A two-dimensional (2D) nanosheet of WSSe (two layers, parallel, S over a hollow) was studied in PBE+D3(BJ) (remark: doubtful), where its electron affinity equals 3.28 eV. A two-dimensional (2D) nanosheet of tin disulfide (SnS2) (two layers, parallel, S over Sn) was studied in PBE+D3(BJ), where its electron affinity equals 5.38 eV. Within PBEsol+D3, a sheet of SbGaSe2Te (remark: doubtful) is found to have an electron affinity of 4.19 eV. A two-dimensional (2D) nanosheet of BiSbSe3 (two layers, parallel, Se over Sb) was studied in MS2 (remark: doubtful), where its electron affinity equals 4.91 eV. A two-dimensional (2D) nanosheet of HfSSe was studied in PBE0@PBE, where its electron affinity equals 4.34 eV. A two-dimensional (2D) nanosheet of WSeTe was studied in HSE06 (remark: doubtful), where its electron affinity equals 3.00 eV. Within HSE06@PBE, a two-dimensional (2D) nanosheet of Sb2Se2Te (remark: doubtful) is found to have an electron affinity of 3.95 eV. Within LDA, a sheet of Bi2S3 is found to have an electron affinity of 5.60 eV.